Simulation summary

[r2SCAN] RuAl [Pm-3m], P migration by the interstitial mechanism, at the highest saddle for diffusion in three dimensions, P next to 2 Al and 4 Ru, host Al displaced off the lattice sites: Bader charge on P = -0.84 e, phosphorus atomic volume V from Bader partitioning = 13.6 Å³
[PBEsol at r²SCAN's lattice] sinoite (disilicon dinitride oxide), O(N)-H(i) associate, charge 0, C1 symmetry, local vibrational mode: the 2nd highest of 2, a bend or wag of H across its bond to Si, in a phonon gap (remark: its lab check passed, but had no case like this): harm. freq. = 795 1/cm
[B3LYP-D4/C-PCM] first transition state in the aqueous oxidation of the Si-H bond of Si-H on the dimer of a nine-atom cage cut from Si(100) and capped with H (a cluster model of silicon) by H2O2, 3 further explicit waters, etchant at 1 mol/L, multistep oxidation; at this point: Si-O forms and 2 H transfers: silicon–hydrogen separation along the bond to the leaving group = 1.494 Å, imaginary frequency magnitude = 80 1/cm, forming Si–O bond distance = 2.161 Å, ∠(forming bond, bond to LG) = 80 degrees
[transition-state theory on HSE06-D3(BJ)//r²SCAN+rVV10 with a CCSD(T) cluster correction] hydroxylated α-quartz SiO2(0001) (9.7 geminal silanols/nm²), etch step (*O)2SiF2 + H2S(g) → (*O)SiF2(SH) + *OH (H2S breaking the Si-O back bond), periodic slab with a lateral area of 1.44 nm² (remark: r2SCAN+rVV10 missed its lab check on barriers; a higher saddle may lie on the way): log10 of the elementary-step rate per free surface site in s⁻¹ from the gas at p = 1 Torr and T = 25 °C = -30.9, log10 of the elementary-step rate per free surface site in s⁻¹ from the gas at p = 1 Torr and T = 250 °C = -17.0, log10 of the elementary-step rate per free surface site in s⁻¹ from the gas at p = 1 Torr and T = 600 °C = -9.5, log₁₀[k(25 °C)/s⁻¹] for reaction from the adsorbed complex = -28.3, log₁₀[k(250 °C)/s⁻¹] for reaction from the adsorbed complex = -11.4, log₁₀[k(600 °C)/s⁻¹] for reaction from the adsorbed complex = -2.3